Simulation summary

DFT-PBEsol predicts that Co diffusion along the Σ9 (221)[1-10] symmetric tilt grain boundary in fcc Cu (remark: the same calculation in r2SCAN missed its lab check) has a vacancy-mediated migration barrier of substitutional Co on Cu sites along [1$\bar{1}$0], as an Co–vacancy pair of 0.28 eV, a vacancy-mediated migration barrier of substitutional Co on Cu sites along [11$\bar{4}$], as an Co–vacancy pair of 0.28 eV, a diffusion barrier of the Co interstitial or interstitialcy along [1$\bar{1}$0] of 0.58 eV and a diffusion barrier of the Co interstitial or interstitialcy along [11$\bar{4}$] of 0.58 eV.